Calculated properties

| Compound | System | Method | Reacting C-H distance at the transition state [Å] | Reacting H-Ru distance at the transition state [Å] | Reacting C-Ru distance at the transition state [Å] |
|---|---|---|---|---|---|
| clean Ru(0001) | reaction Hf(OtBu)4 → C16H35HfO4* + H* (by C-H scission; Hf(OtBu)4 = tetrakis(tert-butoxo)hafnium) at a full inhibitor layer of acetic acid (bound by AcOH → C2H3O2* + ½ H2; 7.6 per nm²), less one molecule per cell,, simulation cell cross-section 1.57 nm² | r2SCAN+rVV10 | 1.75 | 1.70 | 2.28 |